Calculated properties

Q: What does HSE06 ΔSCF give for the mean line of the regular As atoms inside the In0.5Ga0.5As in a stack of Al2O3 on In0.5Ga0.5As(110) (remark: one small model of the interface; the alloy is an ordered stand-in)?
A: The As 3d binding energy measured from the In₀.₅Ga₀.₅As valence-band maximum minus that of gaseous AsH₃ measured from the vacuum level is -8.47 eV.